4H-SiC [#186], uniaxially strained by +2.4% along [11-20], zero transverse strain by DFT-r2SCAN → strain energy 9.273 meV per atom, axial stress under uniaxial loading (tensile positive) 11.84 GPa
indium aluminum selenide In3AlSe6 [#146], +1.5% (0001) biaxial strain, out-of-plane dimension fixed by DFT-r2SCAN → strain energy 5.690 meV per atom, average in-plane stress (tensile positive) 2.389 GPa